When the Ti_C defect in Si2CN4 (Aea2) is calculated with DD-RSH-CAM, the closest titanium–nitrogen distance, charge state +2 is 1.71 Å, the off-center distance of the Ti dopant, charge state +2 is 1.89 Å, the closest titanium–nitrogen distance, charge state +1 is 1.66 Å, the off-center distance of the Ti dopant, charge state +1 is 1.72 Å, the closest titanium–nitrogen distance, charge state 0 is 1.70 Å and the off-center distance of the Ti dopant, charge state 0 is 1.10 Å.